Ba₃Al₆Si₂O₁₆ [C2, no. 5] by DFT (r2SCAN) => volume 15.0 Å³/atom